DFT-r2SCAN predicts that Ca2SnS4 (space group Pbam) has an occupation n_5s per Sn atom of 1.2, a tin 5s band centre (filled states only, valence band top at zero) of -7.43 eV, an occupation n_5p per Sn atom of 2.0, an occupation n_3p per S atom of 5.0 and a sulfur 3p band centre (filled states only, valence band top at zero) of -1.65 eV.
DFT-r2SCAN gives LaGe3N5 (space group P212121) an occupation n_5d per La atom of 1.2, a lanthanum 5d band centre (filled states only, valence band top at zero) of -2.03 eV, an occupation n_4f per La atom of 0.2, a lanthanum 4f band centre (filled states only, valence band top at zero) of -1.38 eV, an occupation n_4s per Ge atom of 0.8 and a germanium 4s band centre (filled states only, valence band top at zero) of -9.74 eV.
DFT-r2SCAN predicts that Fe4Ni5Zn (space group Pmmm) has an occupation n_3d per Fe atom of 6.7, an occupied Fe 3d band centre relative to E_F of -3.08 eV, an occupation n_3d per Ni atom of 8.9, an occupied Ni 3d band centre relative to E_F of -2.27 eV, an occupation n_3d per Zn atom of 10 and an occupied Zn 3d band centre relative to E_F of -7.57 eV.
DFT-r2SCAN predicts that Zr3NiGe3 (space group C2/m) has an occupation n_4d per Zr atom of 3.2, an occupied Zr 4d band centre relative to E_F of -2.30 eV, an occupation n_3d per Ni atom of 8.9, an occupied Ni 3d band centre relative to E_F of -2.37 eV, an occupation n_4s per Ge atom of 1.3 and an occupied Ge 4s band centre relative to E_F of -9.46 eV.
DFT-r2SCAN gives Sc3Pd4In2 (space group P-3m1) an occupation n_5p per In atom of 2.6 and an occupied In 5p band centre relative to E_F of -2.73 eV.
r²SCAN+rVV10 predicts that Rb9O2 (space group P21/m) has an occupation n_4p per Rb atom of 6.0, an occupied Rb 4p band centre relative to E_F of -12.93 eV, an occupation n_2p per O atom of 5.4 and an occupied O 2p band centre relative to E_F of -1.82 eV.
DFT-r2SCAN gives CuAsS2 (space group Pna2_1) an occupation n_3d per Cu atom of 9.7, a copper 3d band centre (filled states only, valence band top at zero) of -2.19 eV, an occupation n_4s per As atom of 1.8, an arsenic 4s band centre (filled states only, valence band top at zero) of -10.91 eV, an occupation n_4p per As atom of 2.7 and an occupation n_3p per S atom of 4.6.
r²SCAN+U gives Sr4CmTi5O15 (space group C2/m) an occupation n_2p per O atom of 5.0 and an occupied O 2p band centre relative to E_F of -5.27 eV.
DFT-r2SCAN predicts that HfSnF6 (space group Fm-3m) has an occupation n_2p per F atom of 5.6 and a fluorine 2p band centre (filled states only, valence band top at zero) of -3.90 eV.
DFT-r2SCAN predicts that Sr3Co3N5 (space group P-1) has an occupation n_3d per Co atom of 7.3, an occupied Co 3d band centre relative to E_F of -3.62 eV, an occupation n_2p per N atom of 4.5 and an occupied N 2p band centre relative to E_F of -3.82 eV.
DFT-r2SCAN predicts that Ni2Pd5Al (space group Pbam) has an occupation n_3d per Ni atom of 8.7, an occupied Ni 3d band centre relative to E_F of -1.98 eV, an occupation n_4d per Pd atom of 9.4, an occupied Pd 4d band centre relative to E_F of -3.05 eV, an occupation n_3p per Al atom of 2.1 and an occupied Al 3p band centre relative to E_F of -4.05 eV.
DFT-r2SCAN predicts that MgGa4Al3 (space group Pmma) has an occupation n_4s per Ga atom of 1.2, an occupied Ga 4s band centre relative to E_F of -5.71 eV, an occupation n_4p per Ga atom of 2.2, an occupied Ga 4p band centre relative to E_F of -4.14 eV, an occupation n_3p per Al atom of 1.9 and an occupied Al 3p band centre relative to E_F of -4.72 eV.
DFT-r2SCAN gives Ir5CuGa6 (space group P2/m) an occupation n_5d per Ir atom of 8.1, an occupied Ir 5d band centre relative to E_F of -3.18 eV, an occupation n_3d per Cu atom of 9.7, an occupied Cu 3d band centre relative to E_F of -3.55 eV, an occupation n_4s per Ga atom of 1.0 and an occupied Ga 4s band centre relative to E_F of -8.25 eV.
r²SCAN+rVV10 predicts that C14H15Cl2HgN3 (space group P-1) has an occupation n_2p per N atom of 3.3, a nitrogen 2p band centre (filled states only, valence band top at zero) of -4.90 eV, an occupation n_1s per H atom of 0.7, a hydrogen 1s band centre (filled states only, valence band top at zero) of -6.17 eV, an occupation n_5d per Hg atom of 9.9 and a mercury 5d band centre (filled states only, valence band top at zero) of -6.32 eV.
r²SCAN+U+rVV10 gives K2Cu2MnCl6 (space group C2/m) an occupation n_3p per Cl atom of 5.7 and a chlorine 3p band centre (filled states only, valence band top at zero) of -3.79 eV.
r²SCAN+rVV10 predicts that Y6P2Te3S (space group C2/m) has an occupation n_4d per Y atom of 2.1, an occupation n_3p per P atom of 3.9, an occupied P 3p band centre relative to E_F of -3.46 eV, an occupation n_5s per Te atom of 1.6, an occupied Te 5s band centre relative to E_F of -12.39 eV and an occupation n_5p per Te atom of 4.6.
r²SCAN+rVV10 predicts that C6H12Li2O12S2 (space group P-1) has an occupation n_1s per H atom of 0.4, a hydrogen 1s band centre (filled states only, valence band top at zero) of -7.42 eV, an occupation n_2p per C atom of 2.6, a carbon 2p band centre (filled states only, valence band top at zero) of -5.16 eV, an occupation n_2p per O atom of 4.9 and an oxygen 2p band centre (filled states only, valence band top at zero) of -4.38 eV.
DFT-r2SCAN gives Zr3FeIr2Ga2Al (space group Cm) an occupation n_4s per Ga atom of 1.2, an occupied Ga 4s band centre relative to E_F of -6.92 eV, an occupation n_4p per Ga atom of 2.4, an occupied Ga 4p band centre relative to E_F of -2.98 eV, an occupation n_3p per Al atom of 2.3 and an occupied Al 3p band centre relative to E_F of -3.00 eV.
DFT-r2SCAN gives sillenite Bi12GaO20 an occupation n_6s per Bi atom of 1.7, an occupied Bi 6s band centre relative to E_F of -8.05 eV, an occupation n_6p per Bi atom of 1.4, an occupied Bi 6p band centre relative to E_F of -3.29 eV, an occupation n_4s per Ga atom of 0.5 and an occupied Ga 4s band centre relative to E_F of -5.05 eV.
DFT-r2SCAN gives Sc4GeC2S (space group P-6m2) an occupation n_2p per C atom of 3.5, an occupied C 2p band centre relative to E_F of -1.77 eV, an occupation n_3p per S atom of 4.8 and an occupied S 3p band centre relative to E_F of -3.86 eV.
DFT-r2SCAN gives Pd4Cu3As2 (space group P-3m1) an occupation n_4d per Pd atom of 9.3, an occupied Pd 4d band centre relative to E_F of -3.25 eV, an occupation n_3d per Cu atom of 9.8, an occupied Cu 3d band centre relative to E_F of -2.67 eV, an occupation n_4s per As atom of 1.7 and an occupied As 4s band centre relative to E_F of -11.68 eV.
DFT-r2SCAN gives ordered Mg0.5Zn0.5Al (space group Pnma) an occupation n_3d per Zn atom of 9.9, an occupied Zn 3d band centre relative to E_F of -8.25 eV, an occupation n_3p per Al atom of 2.8 and an occupied Al 3p band centre relative to E_F of -3.75 eV.
r²SCAN+rVV10 gives Ba3AlP3 (space group Cmce) an occupation n_5p per Ba atom of 6.0, a barium 5p band centre (filled states only, valence band top at zero) of -13.12 eV, an occupation n_3p per Al atom of 2.0, an occupation n_3p per P atom of 4.7 and a phosphorus 3p band centre (filled states only, valence band top at zero) of -1.41 eV.
r²SCAN+U predicts that NiMn3Sn2(PO4)6 (space group P1) has an occupation n_5p per Sn atom of 0.9, a tin 5p band centre (filled states only, valence band top at zero) of -7.28 eV, an occupation n_3p per P atom of 1.1, a phosphorus 3p band centre (filled states only, valence band top at zero) of -6.53 eV, an occupation n_2p per O atom of 5.1 and an oxygen 2p band centre (filled states only, valence band top at zero) of -4.44 eV.
DFT-r2SCAN predicts that Zr2GeAs (space group R-3m) has an occupation n_4s per As atom of 1.5, an occupied As 4s band centre relative to E_F of -11.88 eV, an occupation n_4p per As atom of 3.8 and an occupied As 4p band centre relative to E_F of -3.91 eV.
DFT-r2SCAN gives Ni2RhGe (space group P21) an occupation n_4p per Ge atom of 3.0 and an occupied Ge 4p band centre relative to E_F of -4.74 eV.
DFT-r2SCAN gives Sr6AgZn5 (space group Cmmm) an occupation n_4d per Ag atom of 9.9, an occupied Ag 4d band centre relative to E_F of -4.81 eV, an occupation n_3d per Zn atom of 10 and an occupied Zn 3d band centre relative to E_F of -7.18 eV.
DFT-r2SCAN gives KAg2AlF6 (space group R-3) an occupation n_2p per F atom of 5.7 and a fluorine 2p band centre (filled states only, valence band top at zero) of -3.42 eV.
DFT-r2SCAN gives Ho2HfS5 (space group Pnma) an occupation n_5d per Ho atom of 1.8, an occupation n_5d per Hf atom of 2.6, an occupation n_3p per S atom of 4.7 and a sulfur 3p band centre (filled states only, valence band top at zero) of -2.61 eV.
DFT-r2SCAN predicts that PdPt2B2 (space group Cc) has an occupation n_4d per Pd atom of 9.1, an occupied Pd 4d band centre relative to E_F of -4.21 eV, an occupation n_5d per Pt atom of 8.8, an occupied Pt 5d band centre relative to E_F of -4.76 eV, an occupation n_2p per B atom of 2.4 and an occupied B 2p band centre relative to E_F of -5.67 eV.
DFT-r2SCAN predicts that Cs3RuOF5 (space group I4mm) has an occupation n_5p per Cs atom of 5.9, a cesium 5p band centre (filled states only, valence band top at zero) of -8.40 eV, an occupation n_4d per Ru atom of 5.8, a ruthenium 4d band centre (filled states only, valence band top at zero) of -3.18 eV, an occupation n_2p per O atom of 4.8 and an oxygen 2p band centre (filled states only, valence band top at zero) of -3.27 eV.
DFT-r2SCAN gives Ca2Zn4Ga3Sn (space group P-4m2) an occupation n_3d per Zn atom of 10, an occupied Zn 3d band centre relative to E_F of -7.57 eV, an occupation n_4s per Ga atom of 1.5, an occupied Ga 4s band centre relative to E_F of -6.38 eV, an occupation n_4p per Ga atom of 3.2 and an occupied Ga 4p band centre relative to E_F of -2.58 eV.